Simulation summary

## R-3m KHoS2(10-14) on P21/m ZrS3(001)
r2SCAN+rVV10 results
work per unit area to separate the interface into two free surfaces: 0.300 J/m^2
shortest interatomic distance across the interface: 3.26 angstrom
interface dipole (ID): -0.125 eV

## film of Fe (111) on Ir (111)
r2SCAN+rVV10 results
work per unit area to separate the interface into two free surfaces: 4.73 J/m^2
shortest interatomic distance across the interface: 2.37 angstrom
work function difference (Fe minus Ir): -1.70 eV

## film of Nb2O5 (001) on AgCu2PS4 (010)
r2SCAN+rVV10 results
work per unit area to separate the interface into two free surfaces: 0.454 J/m^2
shortest interatomic distance across the interface: 2.02 angstrom
interface dipole (ID): 0.276 eV

## film of ε-GaSe (0001) on hexagonal GaN (0001)A
r2SCAN+rVV10 results
work per unit area to separate the interface into two free surfaces: 0.199 J/m^2
shortest interatomic distance across the interface: 1.82 angstrom
interface dipole (ID): 0.0144 eV

## Pnma PtSi(100) on P63mc MoN(10-11), fit 2
r2SCAN+rVV10 results
work per unit area to separate the interface into two free surfaces: 3.18 J/m^2
shortest interatomic distance across the interface: 1.73 angstrom
work function difference (PtSi minus MoN): 1.22 eV

## Pnma PtGe(011) on Fm-3m Ac(111), fit 2
r2SCAN+rVV10 results
work per unit area to separate the interface into two free surfaces: 2.62 J/m^2
shortest interatomic distance across the interface: 3.06 angstrom
work function difference (PtGe minus Ac): 1.78 eV

## film of RuSb2 (010) on Bi2O2Se (101)
r2SCAN+rVV10 results
work per unit area to separate the interface into two free surfaces: 0.368 J/m^2
shortest interatomic distance across the interface: 1.99 angstrom
interface dipole (ID): 1.40 eV

## film of Pt (100) on Ag3Sn (100), lattice match 3
r2SCAN+rVV10 results
work per unit area to separate the interface into two free surfaces: 3.48 J/m^2
shortest interatomic distance across the interface: 2.57 angstrom
work function difference (Pt minus Ag3Sn): 1.19 eV